First-principles data

| formula | space group | case | theory | result |
|---|---|---|---|---|
| orthorhombic cuprous aluminum tetrachloride | Pna2₁ | - | r2SCAN+rVV10 | energy above hull 9 meV/atom; cohesive energy 3.63 eV/atom; density 2.74 g/cm³ |
| K2PtS2 | Immm | - | r²SCAN | elastic constant (C11) 137 GPa; elastic constant (C12) 29.0 GPa; elastic constant (C13) 16.7 GPa; elastic constant (C22) 62.5 GPa; elastic constant (C23) 16.7 GPa; elastic constant (C33) 62.7 GPa |
| Ag3AuCl8 | C2/m | - | HSE | sizes of the largest moments within atomic spheres (Ag) 0.40 μB; sizes of the largest moments within atomic spheres (Cl) 0.25 μB |
| La3SbN2 | Pmmn | 121Sb Mössbauer spectrum | r²SCAN | isomer shift against InSb (Sb) 1.19 mm/s; quadrupole coupling (Sb) 2.08 mm/s; field gradient Vzz (Sb) -4.75 ×10²¹ V/m²; field gradient's asymmetry (Sb) 0.45 |
| orthorhombic Nb₃Ta₄Ti | Pmmm | - | r²SCAN | calculated band gap with spin-orbit coupling 0.00 eV |
| rhombohedral CoNiLi₂F₆ | R3 | - | r2SCAN+U | Curie temperature 43 K; mean field temperature 61 K; Curie Weiss temperature -56 K; magnon bandwidth 16 meV; spin wave stiffness 139 meV Å²; exchange stiffness 0.55 pJ/m |
| trigonal InErCaCl₆ | P3̄1c | - | r2SCAN+rVV10 | volume 31 Å³/atom |
| monoclinic Rh₂MnNa₂Se₆ | C2/m | - | r²SCAN | distance to the next valence band of its spin 0.01 eV |